First-principles data

With DFT (r2SCAN), we obtain for Zn_Al at the Σ3 (111)[1-10] STGB in CsCl-type RuAl (substituting on the most open Al site, one solute atom per 0.62 nm²) (remark: not checked against measurements) a segregation energy from a substitutional site in bulk RuAl (negative if bound) of -0.70 eV.